rev-vdW-DF2 predicts that the elementary step Al(CH3)2ClI* → Al(CH3)2Cl* + I* on the Al/Cu-terminated η2-CuAl(001) surface, with cell axes ordered b < c < a has a stretched Al-I bond length in the TS geometry (bond breaking) of 3.01 Å, an imaginary frequency of the transition state (magnitude, rigid slab) of 51 cm^-1, a total net Bader charge of the adsorbed species in the TS geometry of -0.93 e and a ZPE difference between transition state and initial state of -0.01 eV.
rev-vdW-DF2 predicts that Al(CH3)I2* → Al(CH3)I* + I*, Al/Cu-terminated θ-CuAl2(101) (remark: the saddle has no imaginary mode on a rigid slab; the saddle is mainly another motion than the bond's breaking) has a stretched Al-I bond length in the TS geometry (bond breaking) of 2.87 Å, a total net Bader charge of the adsorbed species in the TS geometry of -0.15 e and a ZPE difference between transition state and initial state of 0.00 eV.